Formula  Symmetry  System  Method  Remark  Result
In2BSbAs2  Imm2  +1% uniaxial strain along [100], other dimensions held  mBEEF  -  computed band gap 0.00 eV
C6H8B2O4  #2  +1.2% (010) biaxial strain  HSE06+D3  -  computed smallest direct gap 4.467 eV; energy relative to the unstrained cell 0.117 meV/atom; mean in-plane stress, positive in tension 0.398 GPa
GeN8Si4Sn  #6  -  DFT-r2SCAN  -  volume 11.6 Å³ per atom
Nb2S2Se8W3  #156  -  rev-vdW-DF2  -  density of states within about 0.4 eV of the Fermi level 0.456 states/eV per atom
Fe3Ni2  #123  -  SCAN+rVV10  doubtful: it includes the strain energy of another functional's geometry  formation energy -0.10 eV per atom
Ag2CdSSnTe3  #9  -  DFT-PBEsol  -  volume 30.2 Å³ per atom
B6Co2HfTi  #12  at a pressure of 5 GPa  DFT-HSE06  -  density of states within about 0.4 eV of the Fermi level 0.128 states/eV per atom
CH6F6N3As  #166  -  r2SCAN+rVV10  -  volume 9.2 Å³ per atom
CoCuRu  #25  -  PET-OMat-S (machine-learned potential)  -  formation energy 0.22 eV per atom
Fe3Mn3Ni2Pt2  #99  at a pressure of 1.5 GPa  DFT-PBEsol  -  change in volume -0.794 %
Co2Mo3Ru3  #25  -  DFT-r2SCAN  -  magnetic moment 0.34 μB per atom
C7H10Se5  P1  -  r2SCAN+rVV10  doubtful  lattice constant c 7.232 Å
Au2PRbSe4  #23  ε_biax = +2.25% in the (001) plane, all other strains zero  DD-r2SCANH+SOC  -  computed band gap 2.75 eV
IrRu3Zr2  #166  ε_biax = +1.5% in the (0001) plane, all other strains zero  DFT-PBEsol  doubtful: the average over energy may be far from the value at the Fermi level itself, and can even change the other way  density of states within about 0.2 eV of the Fermi level 1.173 states/eV per atom
Cr3S4  #148  at a pressure of 2 GPa  DFT-PBEsol  -  density of states within about 0.4 eV of the Fermi level 0.614 states/eV per atom
CoCu2Sn4  #12  -  BEEF-vdW  -  density of states within about 0.2 eV of the Fermi level 0.369 states/eV per atom
LaO6Rh2  #162  -  DFT-HSE06  -  magnetic moment 0.33 μB per atom
MgSSeZn  #6  -1.6% (001) biaxial strain  evGW0@r2SCAN  -  computed smallest direct gap 3.772 eV
Cd2FeHgTe4  #25  +0.75% [010] uniaxial strain  HISS  -  volume 33.6 Å³ per atom
corundum-type In2O3  -  applied [1-100]–[11-20] shear of +2.25%  HLE16  doubtful  hole mass (harmonic mean over directions) 2.022 m_e
Ba3Cu2Mg2Sb4  #164  -  DFT-PBEsol  -  formation energy -0.73 eV per atom
Cd5Mg2S7  #160  -  DFT-HSE06  -  computed band gap 2.51 eV
Cl3CoIMg  #1  -  DFT-PBEsol  -  magnetic moment 0.50 μB per atom
Ca8Co  #225  -1.5% [110] uniaxial strain  DFT-PBEsol  -  volume 36.0 Å³ per atom
Mg2Pb4Se5Te  #164  -  DFT-r2SCAN  -  electron effective mass 0.26 electron masses
AgNi8  #139  -  MACE-MPA-0 (machine-learned potential)  -  lowest optical phonon at the zone centre (negative if imaginary) 126.2 cm⁻¹
Pb5SSe2Te2  #166  R-3m-type order, 29% pairs of dissimilar atoms  DFT-r2SCAN  -  volume 30.9 Å³ per atom
Ag2HgBr2I2  P1  -  DFT-PBEsol  without LO-TO splitting  highest zone-center phonon 147 cm⁻¹
Ba6Ni5S15  #155  -  SCAN+rVV10  -  density of states within about 0.4 eV of the Fermi level 0.565 states/eV per atom
Ca3SiO5  I4/mcm  -  rigid-ion Morse (force field)  -  bulk modulus 97 GPa
As2CrPt3  #72  -  r2SCAN+rVV10  not the ground state  density of states within about 0.4 eV of the Fermi level 0.538 states/eV per atom; spin polarisation near the Fermi level 0.87 %; largest spin moment on one atom 2.834 μB
Li2MgS4Sn  #121  -  PBEsol+D3(BJ)  doubtful  hole mass (harmonic mean over directions) 0.676 m_e